rev-vdW-DF2 gives a 2D form of Sn2BiSb3Te8 [Pm] (1 layer) (remark: doubtful) an orientationally averaged effective hole mass (harmonic average) of 0.166 mₑ.
DFT (PBE) gives an arsenic substitutional on silicon (As_Si) in LaRuSi [P4/nmm] (1 in 8) a substitution energy of -0.20 eV.
WC predicts that CsKBr2 (11-20) [R-3m] (9.9 Å film) has an ionization potential (IP) of 5.47 eV.
DFT (LDA) gives the (001) surface of B20 NiSi [P213] (9.0 Å film) (remark: doubtful: it includes the strain energy of another functional's geometry) a γ_surf of 1.26 J/m2.
PBE+D3(BJ) predicts that a neutral gallium vacancy (V_Ga) (site 3 of 4) in Ga4TeSeS2 [P3m1] (32-atom cell) has an average outward displacement of the defect's nearest neighbors of 0.042 angstrom and a largest atomic shift in the host crystal of 0.655 angstrom.
RPBE gives Zn6TeS2Se3 (1 0 0) [C2] (17.9 Å film) a conduction band minimum below the vacuum level of 3.64 eV.
PBE+D3(BJ) gives a 2D form of alpha-TiCl3 (2 layers) an energy of cleavage of 0.24 J/m2.
MACE-MPA-0 (machine-learned potential) predicts that a neutral bismuth vacancy (V_Bi) in K2Hg2BiSb [P-6m2] (24-atom cell, from the pure elements) has an E_f of 0.52 eV.
DFT (PBEsol) gives In3GaBi4 (0 0 1) [I-42m] (14.7 Å film) a vacuum work function of 4.27 eV.
PBE0@PBE predicts that GeSiO4 [Cmmm] has a calculated direct band gap of 6.011 eV.
DFT (r2SCAN) gives Sn2Pb2Si4C5Ge3 [Pm] an electronic density of states near the Fermi level (within about 0.4 eV) of 0.177 states/eV per atom and a mixing energy relative to Sn4Si4C5Ge3 and Pb4Si4C5Ge3 in the Pm structure of -16.26 meV atom⁻¹.
DFT (r2SCAN) predicts that Mg3ZnO4 [Pm-3m] has a highest Gamma-point phonon wavenumber of the calculated cell of 535.1 cm^-1 and a mixing energy relative to ZnO and MgO in the Fm-3m structure of -3.331 meV atom⁻¹.
PET-OMat-S (machine-learned potential) gives a cadmium substitutional on gallium (Cd_Ga) in In2GaAlO6 [R3] (1 in 4) a substitution energy of 3.22 eV.
DFT (PBE) predicts that cementite-type Pd3P (0 1 0) (3.7 Å film) has a vacuum work function of 4.43 eV.
DFT (LDA) gives a neutral arsenic-on-gallium antisite defect (As_Ga) (site 4 of 4) in Ga4Al2As5Sb [P3m1] (36-atom cell) a net magnetic moment of the simulation cell (spin only) of 0.000 μB and a maximum site-projected spin moment of 0.000 μB.
PBE+D3 gives a germanium substitutional on aluminum (Ge_Al) (site 1 of 3) in LiCu3Al4O8 [C2] (1 in 8) (remark: doubtful: it includes the strain energy of another functional's geometry) a substitution energy of 5.28 eV.